Formula	Method	Remark	Result
symmetrical Σ5 (210) tilt boundary about [001] in fcc aluminum	DFT (r2SCAN)	-	r_void,max (void center to nearest nucleus) 2.34 Å
Σ31 (7-32)[11-2] symmetric tilt grain boundary in fcc Cu	DFT (r2SCAN)	a lower structure may exist; may depend on the cell's size	r_void,max (void center to nearest nucleus) 1.95 Å
Σ5 (430)/(100)[001] asymmetric tilt grain boundary in rock-salt MgO	DFT (r2SCAN)	-	r_void,max (void center to nearest nucleus) 2.53 Å
Σ41 (443)[1-10] symmetric tilt grain boundary in fcc Ir	DFT (r2SCAN)	a lower structure may exist	r_void,max (void center to nearest nucleus) 2.08 Å
asymmetric 35.4° grain boundary (1 -4 1)/(-11 -4 5) (Σ27) in bcc Ta	DFT (r2SCAN)	-	circumradius of the largest empty Delaunay sphere through the nuclei 2.10 Å
Σ53 (6-41)[11-2] symmetric tilt grain boundary in fcc Rh	DFT (r2SCAN)	-	r_void,max (void center to nearest nucleus) 2.06 Å